Simulation summary

gaseous Mo(OMe)4⁻ (quartet, anion of: tetramethoxomolybdenum) was studied in ωB97X-D3(BJ) (remark: a ground state's spin is unsure), where its ZPE equals 4.455 eV.
gaseous Ge(OH)(Me-amd)⁻ (doublet, rearranged, anion of: (N,N'-dimethylacetamidinato)(hydroxo)germanium) was studied in ωB97X-D3(BJ), where its ZPE equals 3.922 eV.
Within ωB97X-D3(BJ), gaseous Ru(OH)2 (name: dihydroxoruthenium) is found to have a ZPE of 0.665 eV, an ω_min (harmonic) of 125 cm^-1 and a highest vibrational frequency in the harmonic approximation of 3930 cm^-1.
gaseous TaCl4(NHtBu) (name: (tert-butylamido)tetrachlorotantalum) was studied in ωB97X-D3(BJ), where its ZPE equals 3.925 eV.
gaseous SnCl4(py) (name: tetrachloro(pyridine)tin) was studied in ωB97X-D3(BJ), where its ZPE equals 2.647 eV.
Within ωB97X-D3(BJ), gaseous GaH2(NMe3)⁻ (singlet, anion of: dihydrido(trimethylamine)gallium) is found to have a ZPE of 3.613 eV.
Within ωB97X-D3(BJ), gaseous MoH2 (name: molybdenum dihydride) is found to have a ZPE of 0.264 eV.
Within ωB97X-D3(BJ), gaseous W(CO)3(NH3)⁻ (doublet, anion of: amminetricarbonyltungsten) is found to have a ZPE of 1.718 eV.
gaseous SO2(OH) (name: hydroxodioxosulfur) was studied in ωB97X-D3(BJ), where its ZPE equals 0.620 eV, its ω_min (harmonic) equals 303 cm^-1 and its highest vibrational frequency in the harmonic approximation equals 3795 cm^-1.
Within ωB97X-D3(BJ), gaseous AcOnBu⁺ (doublet, rearranged, cation of: butyl acetate) is found to have a ZPE of 4.720 eV.
Within ωB97X-D3(BJ), gaseous TiOF⁺ (singlet, cation of: fluorooxotitanium) is found to have a ZPE of 0.145 eV.
Within ωB97X-D3(BJ), gaseous SbH2(OEt)⁻ (doublet, anion of: ethoxodihydridoantimony) is found to have a ZPE of 2.187 eV.